First-principles data

- Ba₂CaHf₃O₉ (space group #38): DFT-PBE density ρ 7.493 g/cm3, nearest-neighbor distance averaged over all atoms 2.206 Å, cell length a 4.178 Å, lattice constant b 5.915 Å, d_avg (Hf site to first-shell neighbours) 2.088 Å
- K₂CaTiO₄ (space group #25): DFT-PBEsol density ρ 3.446 g/cm3, nearest-neighbor distance averaged over all atoms 2.176 Å, cell length a 3.118 Å, lattice constant b 4.477 Å, c 7.945 Å, mean distance between the calcium site and the 6 closest atoms 2.315 Å